{"compound": "LaTiPO", "space_group": "P4/nmm", "method": "r2SCAN", "nearest neighbours (La–O) [Å]": 2.38, "nearest neighbours (Ti–P) [Å]": 2.47}
{"compound": "Pd₄Ag₃Te", "space_group": "I4/mmm", "method": "r2SCAN", "remark": "elastically unstable", "elastic constant (C11) [GPa]": 207, "elastic constant (C12) [GPa]": 58.9, "elastic constant (C13) [GPa]": 123, "elastic constant (C33) [GPa]": 143, "elastic constant (C44) [GPa]": 48.2, "elastic constant (C66) [GPa]": -3.0}
{"compound": "Y₂Rh₄PtB₄", "space_group": "Fmmm", "method": "r2SCAN", "formation energy [eV per atom]": -0.8}
{"compound": "CuSb₂", "space_group": "Pnnm", "method": "r2SCAN", "reflectance (450 nm) [%]": 71, "reflectance (550 nm) [%]": 73, "reflectance (633 nm) [%]": 74, "reflectance (650 nm) [%]": 75}
{"compound": "Ba₂Sr₃Zn₄", "space_group": "P2₁/c", "method": "r2SCAN", "plasma frequency [eV]": 1.65, "rms Fermi velocity [×10⁵ m/s]": 2.14, "resistivity times mean free path [×10⁻¹⁶ Ω m²]": 42.4, "lowest plasma frequency [eV]": 1.54, "highest plasma frequency [eV]": 1.71, "resistivity times mean free path along best axis [×10⁻¹⁶ Ω m²]": 38.6}
{"compound": "BaAg₂ZnF₈", "space_group": "P1̄", "method": "r2SCAN", "field gradient Vzz (Zn) [×10²¹ V/m²]": -3.09, "field gradient's asymmetry (Zn)": 0.99, "quadrupole coupling size (Zn) [MHz]": 9.12, "highest NQR line (Zn) [MHz]": 2.42}
{"compound": "LiBa3IrO6", "space_group": "C2/c", "method": "r2SCAN shifted to the HSE06 gap", "refractive index at 589 nm (along b)": 1.95, "refractive index at 589 nm (perpendicular to the ab plane)": 2.10, "refractive index at 589 nm (along a)": 2.63}
{"compound": "Ru₅CuAl₆", "space_group": "Immm", "method": "r2SCAN", "mean interband ε2 from 800 to 2500 nm": 30}
{"compound": "YNi₃Sn₂", "space_group": "P6̄2m", "method": "r2SCAN", "resistivity times mean free path along worst axis [×10⁻¹⁶ Ω m²]": 38.4}
{"compound": "Ca₂Ru₂B₂C", "space_group": "C2/m", "method": "r2SCAN", "permittivity at 633 nm (ε1)": 5.2, "permittivity at 633 nm (ε2)": 9.2}
{"compound": "SrAu6Al", "space_group": "R-3m", "method": "r2SCAN", "states at the Fermi level [per eV per atom]": 0.19}
{"compound": "Pd₆PtAg", "space_group": "P4/mmm", "method": "r2SCAN", "states at Fermi level with spin-orbit coupling [per eV per atom]": 1.21}
{"compound": "Zr₂Zn₂InGa", "space_group": "P6̄m2", "method": "r2SCAN", "field gradient Vzz (Zr) [×10²¹ V/m²]": -11.1, "field gradient's asymmetry (Zr)": 0.00, "quadrupole coupling size (Zr) [MHz]": 47.4, "highest NQR line (Zr) [MHz]": 14.2, "field gradient Vzz (In) [×10²¹ V/m²]": 7.91, "field gradient's asymmetry (In)": 0.00}
{"compound": "Y₄PdAg", "space_group": "F4̄3m", "method": "r2SCAN", "bulk modulus [GPa]": 60}
{"compound": "K₈O₃Br₂", "space_group": "C2/m", "method": "r2SCAN+rVV10", "mean electron effective mass [electron masses]": 0.48}
{"compound": "LiVTe3O12", "space_group": "P2", "method": "r2SCAN", "theoretical band gap [eV]": 2.1}